DFT results

dielectric-dependent range-separated hybrid r²SCAN predicts that Ta substituting for W in an isolated 2H-WSe$_2$ monolayer biaxially stretched by 2% (remark: a charge is only barely stable) has a most stable charge state for E$_F$ at midgap of -1 e, an upper end of the range of stable charges of 1 e and a minimum stable charge state of -1 e. rev-vdW-DF2 predicts that freestanding 2H-MoS$_2$ (monolayer, 2% biaxial compressive strain) with one Mo interstitial inside the sheet has a most stable charge state for E$_F$ at midgap of 0.00 e. dielectric-dependent range-separated hybrid r²SCAN predicts that substitutional C on the Se site in a freestanding pentagonal PdSe$_2$ monolayer has a most stable charge state for E$_F$ at midgap of 0.00 e, an upper end of the range of stable charges of 0.00 e and a minimum stable charge state of -1 e. HSE06 predicts that OH_S in free-standing monolayer 1T-ZrS$_2$ has a most stable charge state for E$_F$ at midgap of 1 e, an upper end of the range of stable charges of 1 e and a minimum stable charge state of 0.00 e. HSE06 predicts that Te adatom on free-standing monolayer 2H-MoTe$_2$ (remark: a charge is only barely stable) has a most stable charge state for E$_F$ at midgap of 0.00 e, an upper end of the range of stable charges of 0.00 e and a minimum stable charge state of -1 e. HSE06 predicts that substitutional Sn on the Se site in a freestanding puckered SnSe monolayer has a most stable charge state for E$_F$ at midgap of 0.00 e, an upper end of the range of stable charges of 2 e and a minimum stable charge state of -2 e. HSE06 gives W substituting for B in free-standing single-layer h-BN a most stable charge state for E$_F$ at midgap of 0.00 e, an upper end of the range of stable charges of 1 e and a minimum stable charge state of -1 e. HSE06 predicts that V_Sn in free-standing monolayer 1T-SnS$_2$ (remark: a further charge may be stable; a charge is only barely stable) has a most stable charge state for E$_F$ at midgap of 0.00 e, an upper end of the range of stable charges of 2 e and a minimum stable charge state of -2 e. r²SCAN+rVV10 predicts that Ti interstitial inside the layer of free-standing monolayer 2H-MoSe$_2$ has a most stable charge state for E$_F$ at midgap of 0.00 e. rev-vdW-DF2 predicts that O$_2$_S in free-standing monolayer 1T-HfS$_2$ has a most stable charge state for E$_F$ at midgap of 0.00 e. rev-vdW-DF2 gives V_W point defect in a suspended 2H-WS$_2$ monolayer a most stable charge state for E$_F$ at midgap of 0.00 e. rev-vdW-DF2 predicts that substitutional In on the Ge site in a freestanding puckered GeS monolayer has a most stable charge state for E$_F$ at midgap of -1 e. r²SCAN+rVV10 predicts that isolated Sb adatom on an unsupported 1T-HfSe$_2$ monolayer has a most stable charge state for E$_F$ at midgap of 1 e. rev-vdW-DF2 gives C on N's site in free-standing monolayer ZrNCl (β) (remark: a further charge may be stable) a most stable charge state for E$_F$ at midgap of -1 e. r²SCAN+rVV10 gives Si on Ga's site in free-standing monolayer GaSe a most stable charge state for E$_F$ at midgap of 1 e. dielectric-dependent range-separated hybrid r²SCAN gives Si_P in single-layer phosphorene without substrate (remark: a charge is only barely stable) a most stable charge state for E$_F$ at midgap of 0.00 e, an upper end of the range of stable charges of 1 e and a minimum stable charge state of -1 e. r²SCAN+rVV10 gives substitutional O on the S site in a freestanding puckered SnS monolayer a most stable charge state for E$_F$ at midgap of 0.00 e. dielectric-dependent range-separated hybrid r²SCAN predicts that S_Se substitutional impurity in unsupported Janus monolayer WSSe with 2H structure has a most stable charge state for E$_F$ at midgap of 0.00 e and an only stable charge state of 0.00 e. dielectric-dependent range-separated hybrid r²SCAN predicts that Si on an inner site of N in free-standing monolayer WSi2N4 has a most stable charge state for E$_F$ at midgap of -1 e, an upper end of the range of stable charges of 0.00 e and a minimum stable charge state of -1 e. HSE06 gives MoSi$_2$N$_4$ (monolayer, free-standing), defect: V_Si (remark: a further charge may be stable) a most stable charge state for E$_F$ at midgap of -1 e, an upper end of the range of stable charges of 0.00 e and a minimum stable charge state of -2 e. dielectric-dependent range-separated hybrid r²SCAN gives Cl_Bi in free-standing monolayer BiOCl a most stable charge state for E$_F$ at midgap of -2 e, an upper end of the range of stable charges of 2 e and a minimum stable charge state of -2 e. rev-vdW-DF2 predicts that Br_Se in free-standing monolayer 1T-ZrSe$_2$ has a most stable charge state for E$_F$ at midgap of 1 e. HSE06 gives Pt on S's site in free-standing monolayer 1T-PtS2 a most stable charge state for E$_F$ at midgap of 0.00 e and an only stable charge state of 0.00 e. r²SCAN+rVV10 gives interstitial In inside the layer in free-standing monolayer InSe a most stable charge state for E$_F$ at midgap of 1 e. HSE06 gives P on Se's site in free-standing monolayer MoSSe (Janus 2H) a most stable charge state for E$_F$ at midgap of -1 e, an upper end of the range of stable charges of 0.00 e and a minimum stable charge state of -1 e. rev-vdW-DF2 gives an in-plane Te divacancy in free-standing monolayer GaTe a most stable charge state for E$_F$ at midgap of 0.00 e.